Compound	Symmetry	System	Method	Result
m-zirconia	-	vacant O site neighboring Sr at the Zr position	PBE0	transition level above valence band (0/-1) 4.69 eV; transition level above valence band (-1/-2) 5.21 eV
InZnAgSe3	#8	Zn-on-Ag antisite	r²SCAN+rVV10 with HSE06 band edges	transition level above valence band (+1/0) 0.94 eV; transition level below conduction band (+1/0) 0.01 eV